{"formula": "Si₂CO₆", "sg": "C222", "xc": "MACE-MPA-0 (machine-learned potential)", "remark": "doubtful: the cell and its end members may not have kept one structure", "ΔH_mix relative to SiO₂ (P6222) and CO₂ (P6222) [meV per atom]": 0.613}